Computed values

According to LAK on r2SCAN geometries, an O atom (bonded to 1 In and 2 Ga; 3.84 Å from the defect) at two interstitial H from a split H2 (charge 0; as one H on metal and a hydroxyl; the metals nearest to either H are Zn at 1.9 Å, In at 1.9 Å, Ga at 2.4 Å, In at 2.5 Å and Zn at 3.2 Å) in low-density amorphous InGaZnO4 (4.75 g/cm³) (remark: such values missed their lab check; a learned potential made the glass) has an electric quadrupole coupling constant C_Q of the O-17 nucleus of 3.68 MHz. According to r2SCAN with semicore states, an O atom (bonded to 1 In, 1 Ga and 2 Zn at 1.85 to 2.09 Å) in amorphous mixed oxide of indium, gallium and zinc in the atomic proportions 1:1:4 (quenched structure 6, no defects) (remark: such values missed their lab check; a learned potential made the glass) has an electric quadrupole coupling constant C_Q of the O-17 nucleus of 2.29 MHz. According to r²SCAN, an O atom (bonded to 3 Ga; 3.29 Å from the defect) at interstitial H (charge +1; as a hydroxyl; nearest metals Ga at 2.5 Å, Ga at 2.5 Å, Ga at 2.8 Å, Ga at 2.8 Å and In at 3.0 Å) in amorphous mixed oxide of indium, gallium and zinc in the atomic proportions 1:4:1 (remark: such values missed their lab check; a learned potential made the glass) has an electric quadrupole coupling constant C_Q of the O-17 nucleus of 5.38 MHz and a η_Q of 0.13. At the LAK on r2SCAN geometries level, an O atom (bonded to 2 In and 2 Zn at 2.00 to 2.40 Å) in amorphous mixed oxide of indium, gallium and zinc in the atomic proportions 5:1:6 (quenched structure 6, no defects) (remark: such values missed their lab check; a learned potential made the glass) shows an electric quadrupole coupling constant C_Q of the O-17 nucleus of -1.14 MHz. At the HSE06 on r2SCAN geometries level, an O atom (bonded to 2 Ga and 1 Zn; 3.84 Å from the defect) at an O vacancy (charge 0; the missing O was bonded to 1 In and 2 Ga; nearest metals Ga at 1.8 Å, In at 1.8 Å, Ga at 2.8 Å, Ga at 3.3 Å and Zn at 3.3 Å) in amorphous mixed oxide of indium, gallium and zinc in the atomic proportions 1:3:2 (remark: such values missed their lab check; a learned potential made the glass) shows an electric quadrupole coupling constant C_Q of the O-17 nucleus of 5.44 MHz. According to r2SCAN with semicore states, an O atom (bonded to 3 Ga at 1.81 to 2.03 Å) in amorphous Ga2O3 (defect-free, quenched sample 7) (remark: such values missed their lab check; a learned potential made the glass) has an electric quadrupole coupling constant C_Q of the O-17 nucleus of 6.19 MHz. According to LAK on r2SCAN geometries, an O atom (bonded to 2 In and 1 Ga; 3.70 Å from the defect) at interstitial H (charge +1; as a hydroxyl; nearest metals Ga at 2.4 Å, In at 2.6 Å, Ga at 2.7 Å, In at 2.7 Å and Ga at 2.8 Å) in a-InGaO (In:Ga = 2:1) (remark: such values missed their lab check; a learned potential made the glass) has an electric quadrupole coupling constant C_Q of the O-17 nucleus of 5.55 MHz. At the LAK on r2SCAN geometries level, an O atom (bonded to 1 In and 2 Ga; 3.56 Å from the defect) at an O vacancy (charge 0; the missing O was bonded to 1 In and 2 Ga; nearest metals Ga at 1.5 Å, In at 1.6 Å, Ga at 2.6 Å, Ga at 3.3 Å and In at 3.4 Å) in a-InGaO (In:Ga = 1:1) (remark: such values missed their lab check; a learned potential made the glass) shows an electric quadrupole coupling constant C_Q of the O-17 nucleus of 4.90 MHz. According to LAK on r2SCAN geometries, an O atom (bonded to 2 Ga and 1 Zn; 3.11 Å from the defect) at interstitial H (charge -1; as a hydroxyl; nearest metals Ga at 2.4 Å, Ga at 2.5 Å, Ga at 2.6 Å, Ga at 2.8 Å and Zn at 3.0 Å) in a-GaZnO (Ga:Zn = 2:1) (remark: such values missed their lab check; a learned potential made the glass; metals trap two of the electrons; includes a lasting rearrangement of the glass) has an electric quadrupole coupling constant C_Q of the O-17 nucleus of 4.89 MHz. According to LAK on r2SCAN geometries, an O atom (bonded to 1 Ga and 3 Zn at 1.87 to 2.05 Å) in a-GaZnO (Ga:Zn = 1:2) (quenched structure 5, no defects) (remark: such values missed their lab check; a learned potential made the glass) has an electric quadrupole coupling constant C_Q of the O-17 nucleus of -2.92 MHz. According to LAK on r2SCAN geometries, an O atom (bonded to 1 In, 1 Ga and 1 Zn at 1.84 to 2.17 Å) in amorphous In-Ga-Zn oxide (In:Ga:Zn = 2:3:1) (defect-free, quenched sample 6) (remark: such values missed their lab check; a learned potential made the glass) has an electric quadrupole coupling constant C_Q of the O-17 nucleus of 4.48 MHz. At the LAK on r2SCAN geometries level, an O atom (bonded to 3 In and 1 Zn; 3.23 Å from the defect) at an O vacancy (charge 0; the missing O was bonded to 3 In; nearest metals In at 1.7 Å, In at 2.0 Å, In at 2.3 Å, Ga at 3.0 Å and Ga at 3.5 Å) in amorphous In-Ga-Zn oxide (In:Ga:Zn = 3:2:1) (remark: such values missed their lab check; a learned potential made the glass) shows an electric quadrupole coupling constant C_Q of the O-17 nucleus of 1.36 MHz. At the HSE06 on r2SCAN geometries level, an O atom (bonded to 1 In and 3 Zn; 2.68 Å from the defect) at an O vacancy with one H 2.5 Å away (charge -1; as H on metal; the missing O was bonded to 1 In and 3 Zn; the metals nearest to the vacant site are In at 1.6 Å, Zn at 1.8 Å, Zn at 1.8 Å, Zn at 2.1 Å and In at 3.4 Å) in a-InZnO (In:Zn = 1:2) (remark: such values missed their lab check; a learned potential made the glass; it may ionize in a larger cell; metals trap two of the electrons, and in HSE06 such forms are almost never as stable as charge +1) shows an electric quadrupole coupling constant C_Q of the O-17 nucleus of -3.44 MHz. At the r²SCAN level, an O atom (bonded to 2 In and 1 Ga; 3.24 Å from the defect) at an O vacancy with one H 3.6 Å away (charge -1; as H on metal; the missing O was bonded to 1 In, 2 Ga and 1 Zn; the metals nearest to the vacant site are Ga at 1.3 Å, In at 1.7 Å, Zn at 2.7 Å, Ga at 3.1 Å and Zn at 3.3 Å) in amorphous mixed oxide of indium, gallium and zinc in the atomic proportions 2:1:3 (remark: such values missed their lab check; a learned potential made the glass; metals trap two of the electrons, and in HSE06 such forms are almost never as stable as charge +1) shows an electric quadrupole coupling constant C_Q of the O-17 nucleus of 4.47 MHz and a η_Q of 0.48. At the LAK on r2SCAN geometries level, an O atom (bonded to 1 In and 2 Ga; 3.22 Å from the defect) at interstitial H (charge -1; as H on metal; nearest metals In at 1.8 Å, Ga at 1.9 Å, Ga at 2.6 Å, In at 2.7 Å and Ga at 3.2 Å) in a-InGaO (In:Ga = 1:2) (remark: such values missed their lab check; a learned potential made the glass; usually not the lowest form at this charge) shows an electric quadrupole coupling constant C_Q of the O-17 nucleus of 3.73 MHz. At the HSE06 on r2SCAN geometries level, an O atom (bonded to 2 In and 2 Zn; 2.69 Å from the defect) at interstitial H (charge -1; as H on metal; nearest metals Zn at 1.6 Å, In at 2.0 Å, Zn at 2.4 Å, Zn at 2.7 Å and Zn at 3.1 Å) in amorphous In-Zn oxide (In:Zn = 1:1) (remark: such values missed their lab check; a learned potential made the glass; usually not the lowest form at this charge; includes a lasting rearrangement of the glass) shows an electric quadrupole coupling constant C_Q of the O-17 nucleus of -0.62 MHz. At the LAK on r2SCAN geometries level, an O atom (bonded to 1 In and 3 Zn at 1.94 to 2.20 Å) in a-InZnO (In:Zn = 2:1) (quenched structure 7, no defects) (remark: such values missed their lab check; a learned potential made the glass) shows an electric quadrupole coupling constant C_Q of the O-17 nucleus of 3.50 MHz. At the HSE06 on r2SCAN geometries level, an O atom (bonded to 4 Zn; 2.86 Å from the defect) at interstitial H (charge -1; as H on metal; nearest metals Zn at 1.7 Å, Zn at 1.8 Å, Zn at 2.8 Å, Zn at 3.3 Å and Zn at 3.4 Å) in a-GaZnO (Ga:Zn = 1:5) (remark: such values missed their lab check; a learned potential made the glass; usually not the lowest form at this charge) shows an electric quadrupole coupling constant C_Q of the O-17 nucleus of 2.38 MHz. At the HSE06 on r2SCAN geometries level, an O atom (bonded to 1 Ga and 3 Zn; 3.53 Å from the defect) at interstitial H (charge -1; as a hydroxyl; nearest metals Zn at 2.4 Å, Ga at 2.4 Å, Zn at 2.4 Å, Zn at 2.6 Å and Ga at 3.2 Å) in a-GaZnO (Ga:Zn = 1:1) (remark: such values missed their lab check; a learned potential made the glass; metals trap two of the electrons; includes a lasting rearrangement of the glass) shows an electric quadrupole coupling constant C_Q of the O-17 nucleus of 2.73 MHz. At the LAK on r2SCAN geometries level, an O atom (bonded to 1 In and 3 Ga at 1.86 to 2.39 Å) in a-InGaO (In:Ga = 1:5) (quenched structure 4, no defects) (remark: such values missed their lab check; a learned potential made the glass) shows an electric quadrupole coupling constant C_Q of the O-17 nucleus of 3.50 MHz. According to r2SCAN with semicore states, an O atom (bonded to 3 In and 2 Zn at 2.09 to 2.61 Å) in a-InZnO (In:Zn = 5:1) (quenched structure 3, no defects) (remark: such values missed their lab check; a learned potential made the glass) has an electric quadrupole coupling constant C_Q of the O-17 nucleus of 2.05 MHz. At the HSE06 on r2SCAN geometries level, an O atom (bonded to 1 Ga and 2 Zn; 3.78 Å from the defect) at interstitial H (charge +1; as a hydroxyl; nearest metals Zn at 2.5 Å, Ga at 2.7 Å, In at 2.8 Å, Zn at 3.0 Å and Zn at 3.1 Å) in amorphous mixed oxide of indium, gallium and zinc in the atomic proportions 1:3:6 (remark: such values missed their lab check; a learned potential made the glass) shows an electric quadrupole coupling constant C_Q of the O-17 nucleus of 5.17 MHz. At the LAK on r2SCAN geometries level, an O atom (bonded to 4 In; 3.24 Å from the defect) at an O vacancy holding one H (charge -1; as H on metal; the missing O was bonded to 4 In; nearest metals In at 2.0 Å, In at 2.3 Å, In at 2.3 Å, In at 2.3 Å and In at 3.6 Å) in a-InGaO (In:Ga = 3:1) (remark: such values missed their lab check; a learned potential made the glass; it may ionize in a larger cell; metals trap two of the electrons, and in HSE06 such forms are almost never as stable as charge +1) shows an electric quadrupole coupling constant C_Q of the O-17 nucleus of -2.04 MHz. According to r²SCAN, an O atom (bonded to 4 In; 2.75 Å from the defect) at an O vacancy (charge 0; the missing O was bonded to 4 In; nearest metals In at 1.6 Å, In at 1.9 Å, In at 2.0 Å, In at 2.7 Å and In at 3.6 Å) in amorphous In-Ga-Zn oxide (In:Ga:Zn = 4:1:1) (remark: such values missed their lab check; a learned potential made the glass) has an electric quadrupole coupling constant C_Q of the O-17 nucleus of -3.02 MHz and a η_Q of 0.74.